Simulation summary

Formula, Symmetry, System, Functional, Lowest optical phonon at the zone centre (negative if imaginary) [cm⁻¹]
triclinic MgZnSi₂Sb₃P, "P1, No. 1", [001] axis strained uniaxially by -1.6%, r²SCAN, 61.91